[HSE06-D3(BJ)//r2SCAN+rVV10] fluorinated m-ZrO2(-111), F areal density 18.0 × 10¹⁴ cm⁻², reaction Zr(py)* + 4 F* → Zr vacancy + ZrF4(py)(g) (py = pyridine) at a top Zr atom (originally bonded to 6 F; already out on the surface, 6.4 Å from its lattice site), rebuilt surface, 1.33 nm² simulation cell (remark: not checked against measurements; includes a rearrangement of the surface; the surface has many rebuilt forms, and lower ones may exist; the surface is metastable, as it has a lower form): desorption energy of the volatile etch product = 3.20 eV
[RPBE//r2SCAN+rVV10] a-ZrF4, reaction ZrI4* → Zr vacancy + ZrI4(g) at a top Zr atom (originally bonded to 6 F), surface area of 1.39 nm² per cell (remark: not checked against measurements; one site of one small amorphous model): desorption energy of the volatile etch product = 0.09 eV
[HSE06-D3(BJ)//r2SCAN+rVV10] α-AlF3(01-12) at the pentacoordinated surface site, reaction Al(CF3COO)3* → Al vacancy + Al(CF3COO)3(g) at a top Al atom (originally bonded to 5 F), surface area of 1.92 nm² per cell (remark: not checked against measurements; a state may be metastable): desorption energy of the volatile etch product = 4.74 eV